{"formula": "rhombohedral Hg6TeO6F6", "sg": "R-3", "xc": "r2SCAN", "density [g/cm³]": 9.46, "energy above competing phases [meV/atom]": 44, "cohesive energy [eV/atom]": 2.53}
{"formula": "InS", "sg": "Pbca", "xc": "r2SCAN+rVV10", "energy of formation [eV per atom]": -0.70, "experiment": "InS (Pnnm): formation enthalpy -138.1 kJ/mol (298.15 K)"}
{"formula": "monoclinic Ni3Zn10O16", "sg": "C2/m", "case": "temperature: 300", "xc": "Boltzmann equation in r2SCAN", "mean lattice thermal conductivity at 300 K by the Boltzmann equation in r2SCAN [W/(m K)]": 2.28, "lattice thermal conductivity in its worst direction at 300 K by the Boltzmann equation in r2SCAN [W/(m K)]": 1.77, "ratio of the best direction's lattice thermal conductivity to the worst's at 300 K by the Boltzmann equation in r2SCAN": 1.67, "mean width of the phonons, as a share of their frequency, at 300 K by the Boltzmann equation in r2SCAN [%]": 4.09, "share of the lattice thermal conductivity that is tunnelling between modes at 300 K by the Boltzmann equation in r2SCAN [%]": 34.66}
{"formula": "orthorhombic Bi2ZnHfCs4Te2", "sg": "Pccm", "xc": "r2SCAN", "volume [Å³ per atom]": 46.6}
{"formula": "monoclinic KBiC2O6", "sg": "P21", "xc": "rev-vdW-DF2", "volume [Å³ per atom]": 14.8}
{"formula": "tetragonal BiMnSrH", "sg": "P4/nmm", "case": "(102) surface plane", "xc": "r2SCAN", "ionization potential [eV]": 3.73}
{"formula": "trigonal Al2YC2", "sg": "P-3m1", "xc": "r2SCAN, for the best-conducting or the mean polarisation", "photon energy at which transitions between bands give an ε2 of 1 for the best-conducting or the mean polarisation [eV]": 1.12, "energy of the lowest plasmon for the best-conducting or the mean polarisation [eV]": 2.03}
{"formula": "orthorhombic GeS", "sg": "Cmc21", "case": "temperature: 300", "xc": "r2SCAN+D4", "lattice thermal conductivity along c at 300 K by the Boltzmann equation in r2SCAN [W/(m K)]": 5.28, "experiment": "GeS (Pnma): thermal conductivity 2 W/(m K) (single crystal, 298 K, approximate)"}